Simulation summary

r²SCAN+rVV10 gives 4H-SiC(000-1):H (one H per top C atom) following adsorption of 4.1 HF per square nanometre (0.98 nm² surface cell) (remark: a rebuilt layer, which a real surface needn't reach; from a provisional projection; on the hexagonally stacked one of this polytype's two terraces) a mean H-C ICOHP for added hydrogen bonded to 1 C of -9.14 eV and a mean ICOBI per H–C bond, added H with 1 C neighbours of 0.90.